Computed values

DFT (PBEsol) run on rhombohedral gallium aluminum oxide GaAlO3 (R32), under +1.5% shear between [11-20] and [1-100] finished: strain energy per atom = 0.818 meV atom⁻¹, shearing stress = 1.901 GPa
DFT (PBEsol) run on Cs2AgBiIBr5 (I4mm), at 2 GPa finished: ΔV/V_0 = -6.241 %
r2SCAN meta-GGA run on rhombohedral gallium zinc indium oxide GaZnInO4 (R3m) finished: theoretical minimum vertical band gap = 1.765 eV [lab value: GaZnInO4 (R-3m): band gap = 3.5 eV (single crystal)]
DFT (PBEsol) run on rhombohedral intermetallic CoNi2Cu (R3m), -1.2% axial strain in the [11-20] direction finished: density of electronic states g(E) within roughly 0.2 eV on either side of the Fermi level = 1.081 states/eV per atom, ⟨v_F⟩ = 2.848 10⁵ m/s, spin polarization ratio near the Fermi energy = -66.32 %, max. atomic spin moment m_s = 1.639 Bohr magnetons